Simulation summary

compound & symmetry & theory & NLO coefficient d_powder [pm/V] & largest nonlinear optical coefficient d with fundamental and second harmonic polarised in the same direction [pm/V] & Miller's delta [pm/V] \\
\hline
tetragonal Mg2HgZnS4 & I-42m, #121 & r²SCAN & 9.17 & 12.5 & 0.135 \\
orthorhombic SrCaZnAsP & Cmc21, #36 & r²SCAN & 6.64 & 12.4 & 0.015 \\